Simulation summary

r2SCAN+rVV10 gives the reaction O-SiHCl2* + H2 → O-SiH2Cl* + HCl (co-reactant's ligand exchange; following O-H* + SiHCl3 → O-SiHCl2* + HCl; the grafted Si is bonded to one O of the surface) on (101) face of α-cristobalite (SiO₂) bearing 4.9 single silanols (≡Si–OH) per square nanometre (slab area 1.63 nm² per cell) (remark: this method missed its lab check on barriers) an Ea (from the adsorbed state) of 2.03 eV, a transition-state energy relative to the separated reactants of 1.98 eV and a ΔE‡_rev (adsorbed products → TS) of 1.11 eV.